Simulation summary

Crystal, Symmetry, System, Method, Remark, Result
freestanding AlN thin film with (100) surfaces and 6 cation layers derived from the Fm-3m rocksalt structure, -, nothing adsorbed on either face, r2SCAN+rVV10, not checked against measurements, "E_surf (mean of both faces) 1.8 J m-2; E − E_bulk(wurtzite, P63mc) 595.3 meV per cation; energy of the crystal that it was cut from relative to the bulk wurtzite (P63mc) phase 289.1 meV per cation; magnitude of the vacuum potential step across the slab 0.01 eV"
polar o-phase (Pca21) ZrO2 (110) film with 8 layers of metal ions and vacuum on both sides, -, "polar direction c, strained +1.5% along both in-plane directions, no surface passivation", PBEsol on r2SCAN+rVV10 geometries, not checked against measurements, "E_surf (mean of both faces, relative to the equally strained crystal) 1.5 J m-2; formation energy from unstrained monoclinic (P21/c) bulk 512.4 meV per cation; E_bulk(parent crystal, same strain) − E_bulk(monoclinic P21/c, unstrained) 76.8 meV per cation; magnitude of the vacuum potential step across the slab 0.00 eV"
"isolated slab of 4 cation layers cleaved from bulk α-Ga2O3 (corundum, R-3c) along the (0001) plane", -, "pristine surface, indexed using lattice parameters 5.0, 5.0 and 13.4 Å", HSE06 on r2SCAN+rVV10 geometries, not checked against measurements, E_surf (mean of both faces) 1.1 J m-2; energy relative to the bulk β (C2/m) phase 432.3 meV per cation; energy of the crystal that it was cut from relative to the bulk β (C2/m) phase 73.3 meV per cation; magnitude of the vacuum potential step across the slab 0.00 eV
unsupported (001) thin film of I41/amd anatase TiO2 with a thickness of 8 metal-atom layers, -, nothing adsorbed on either face, r2SCAN on r2SCAN+rVV10 geometries, not checked against measurements, E_surf (mean of both faces) 1.2 J m-2; magnitude of the vacuum potential step across the slab 0.00 eV
unsupported 5-cation-layer HfO2 (-111) slab cleaved from the monoclinic P21/c phase, -, "HF adsorbed on both faces, 4 per 44 Å² on each", r2SCAN on r2SCAN+rVV10 geometries, not checked against measurements, "E_surf (mean of both faces, relative to the crystal and free HF at 0 K) -1.1 J m-2; total energy referenced to the bulk monoclinic (P21/c) crystal and isolated HF molecules at T = 0 K -304.2 meV per cation; ΔE per adsorbed HF with respect to the clean film (negative when adsorption is favored) -1.619 eV"
(102) Rh2Si surface, "Pnma, No. 62", "outer planes as cut: Rh/Rh/Rh/Rh at depths of 0.0/0.2/0.3/0.5 Å, axes: 5.5 × 3.9 × 7.4 Å", RPBE//rev-vdW-DF2, not checked against measurements, E_surf (at mid-range chemical potentials) 2.2 J m-2
"slab model of the antipolar orthorhombic Pbca Hf0.5Zr0.5O2 (010) surface (free-standing, 4 cation layers)", -, "orientation given in the axes of a 10.0 × 5.2 × 5.1 Å cell, Hf planes alternating with Zr planes, both faces clean", PBEsol on r2SCAN+rVV10 geometries, not checked against measurements, E_surf (mean of both faces) 1.6 J m-2; ΔE_tot w.r.t. the bulk P21/c phase 694.3 meV per cation; parent-crystal ΔE vs. bulk monoclinic (P21/c) 40.9 meV per cation; magnitude of the vacuum potential step across the slab 0.00 eV
(10-12) Al5W surface, "P6_322, No. 182", outer planes as cut: Al2/Al2/Al2/AlW at depths of 0.0/0.5/1.0/1.5 Å, r2SCAN+rVV10//rev-vdW-DF2, not checked against measurements, E_surf (at mid-range chemical potentials) 1.9 J m-2
(201) AlPd surface, "P2_13, No. 198", outer planes as cut: Pd/Pd/Pd/Al at depths of 0.0/0.4/0.6/0.8 Å, rev-vdW-DF2, not checked against measurements, E_surf (at mid-range chemical potentials) 2.0 J m-2; E_surf (Al-poor limit) 1.9 J m-2; E_surf (Al-rich limit) 2.1 J m-2
"isolated slab of 12 cation layers cleaved from bulk α-Al2O3 (corundum, R-3c) along the (10-10) plane", -, "planes indexed using lattice constants 4.8, 4.8, 13.0 Å, surface oxygen replaced by NH, 3 on each face of the 62 Å² cell", r2SCAN+rVV10, not checked against measurements, "E_surf (mean of both faces, relative to the crystal and free NH3 and H2O at 0 K) 3.1 J m-2; energy relative to the bulk α (corundum, R-3c) phase and free NH3 and H2O at 0 K 495.5 meV per cation; ΔE per O → NH substitution vs. the bare slab (NH3 in, H2O out, negative if favorable) 0.557 eV"
unsupported (101) slab of rutile SnO2 (space group P42/mnm) containing 6 cation layers, -, "+2% in-plane biaxial strain, unpassivated", r2SCAN+rVV10, not checked against measurements, "E_surf (mean of both faces, relative to the equally strained crystal) 2.0 J m-2; energy relative to the bulk rutile (P42/mnm) phase without strain 606.1 meV per cation; energy of the equally strained crystal that it was cut from relative to the bulk rutile (P42/mnm) phase without strain 28.5 meV per cation; magnitude of the vacuum potential step across the slab 0.00 eV"
free-standing (0001) film of 8 cation layers cut from layered hexagonal (P63/mmc) ZnO, -, "pristine surface, indexed using lattice parameters 3.4, 3.4 and 4.4 Å", one-shot HSE06 on r2SCAN+rVV10 orbitals and geometries, not checked against measurements, "E_surf (mean of both faces) 0.4 J m-2; E − E_bulk(wurtzite, P63mc) 189.2 meV per cation; energy of the crystal that it was cut from relative to the bulk wurtzite (P63mc) phase 130.2 meV per cation"
IrSi, Pnma, "(110) surface, outer planes as cut: Si/Si/Ir2/Si at depths of 0.0/0.4/0.9/1.4 Å, axes: 5.6 × 3.3 × 6.3 Å", RPBE//rev-vdW-DF2, not checked against measurements, E_surf (at mid-range chemical potentials) 1.6 J m-2
MoSi2, -, "(4 3 -1) surface, C11b structure, unreconstructed, vicinal to (110), lowest-energy edge termination in PBEsol at midway chemical potentials, whose least coordinated atom is Si with 5 neighbours, stoichiometric", RPBE on rescaled PBEsol geometries, not checked against measurements, E_surf 2.1 J m-2
(223) Al3Sc surface, -, "L12 structure, unreconstructed, vicinal to (111), lowest-energy edge termination in PBEsol at midway chemical potentials, whose least coordinated atom is Sc with 7 neighbours, with 0.33 more Sc atoms per period than the crystal and its terraces would have", DFT (PBEsol), not checked against measurements, E_surf (chemical potentials midway between the pure elements' limits) 1.5 J m-2
Ta, "Im-3m, No. 229", "(7 7 -2) surface, miscut from (110), without reconstruction", r2SCAN+rVV10 on rescaled PBEsol geometries, not checked against measurements, E_surf 3.0 J m-2
NiAl, Pm-3m, "(301) surface, unreconstructed, vicinal to Al-ended (100), lowest-energy edge termination in PBEsol at midway chemical potentials, whose least coordinated atom is Al with 8 neighbours, with 0.5 fewer Al atoms per period than the crystal and its terraces would have", DFT (PBEsol), not checked against measurements, E_surf (chemical potentials midway between the pure elements' limits) 2.1 J m-2
VSi2, P6222, "(10-11) surface, outer planes as cut: Si2/Si/VSi/V at depths of 0.0/0.6/1.1/1.7 Å", RPBE//rev-vdW-DF2, not checked against measurements, E_surf (at mid-range chemical potentials) 1.9 J m-2
NiSi2, -, "(021) surface, fluorite structure, unreconstructed, terrace ending in a whole Si-Ni-Si layer, vicinal to (111), second lowest-energy edge termination in PBEsol at midway chemical potentials, whose least coordinated atom is Ni with 4 neighbours, with 1 fewer Si atom per period than the crystal and its terraces would have", RPBE on rescaled PBEsol geometries, not checked against measurements, E_surf (chemical potentials midway between the pure elements' limits) 1.1 J m-2
unsupported (110) thin film of fluorite-structured CeO2 (Fm-3m) with 12 cation layers, -, nothing adsorbed on either face, r2SCAN on r2SCAN+rVV10 geometries, not checked against measurements, "E_surf (mean of both faces) 1.2 J m-2; energy relative to the bulk cubic (fluorite, Fm-3m) phase 263.9 meV per cation; magnitude of the vacuum potential step across the slab 0.00 eV"
Ir, Fm-3m, "(7 -1 1) surface, unreconstructed, vicinal to (100)", LDA on rescaled PBEsol geometries, not checked against measurements, E_surf 3.5 J m-2
NbSi2, P6422, "(10-10) surface, outer planes as cut: Si/Si2/Nb/Si2 at depths of 0.0/0.7/1.3/2.0 Å", r2SCAN+rVV10//rev-vdW-DF2, not checked against measurements, E_surf (at mid-range chemical potentials) 2.6 J m-2